{"formula": "hexagonal Rh2Se3O9", "sg": "No. 176", "case": "at 600 K", "xc": "r2SCAN", "cubic forces at classical thermal displacements percent of harmonic": 22, "four phonon percent of heat carrying phonons scattering": 15, "tunnelling percent of conductivity": 11}
{"formula": "tetragonal AlCu2BSe4", "sg": "No. 82", "case": "at 300 K", "xc": "r2SCAN", "cubic forces at classical thermal displacements percent of harmonic": 18, "four phonon percent of heat carrying phonons scattering": 9, "tunnelling percent of conductivity": 3}
{"formula": "orthorhombic IrInSc2O8", "sg": "No. 65", "case": "at 300 K", "xc": "r2SCAN", "cubic forces at classical thermal displacements percent of harmonic": 16, "four phonon percent of heat carrying phonons scattering": 7, "tunnelling percent of conductivity": 3}
{"formula": "cubic Cr4GaAgS8", "sg": "No. 216", "case": "at 600 K", "xc": "r2SCAN", "cubic forces at classical thermal displacements percent of harmonic": 24, "four phonon percent of heat carrying phonons scattering": 14, "tunnelling percent of conductivity": 5}